Computed values

| formula | system | method | remark | result |
|---|---|---|---|---|
| α-cristobalite SiO₂(101) with 4.9 Q³ silanols/nm² | C atom (in C2F4; bonded to 2 F and C, and to Si of the surface) of reacted C2F4 (turned into C2HF4O (with OH from the slab, on Si)), areal coverage of 0.61 per square nanometer | PBEsol ΔSCF on r2SCAN+rVV10 geometries | its lab check passed, but had no case like this; other products may be lower | binding energy Eb of the carbon 1s level with respect to the vacuum level of the surface without adsorbates (calibrated to one measured line) 294.73 eV |
| O(2×2)/Ru(0001) surface with hcp-site O at 1/4 ML coverage | C atom (bonded to O and W; one of 3 alike) of intact adsorbed W(CO)6, areal coverage of 0.99 per square nanometer | PBEsol ΔSCF on r2SCAN+rVV10 geometries | its lab check passed, but had no case like this; at best metastable, as a reacted form is lower | EB(C 1s) (EF = 0, calibrated to one experimental line) 286.16 eV |